Computed values

- intergranular diffusion of C in fcc Rh along the (321)[1̄11] symmetric tilt CSL boundary (Σ7): DFT-r2SCAN (remark: this method missed its lab check) activation energy for migration of interstitial C along [1̄11] 0.60 eV, activation energy for migration of interstitial C along [14̄5] 0.86 eV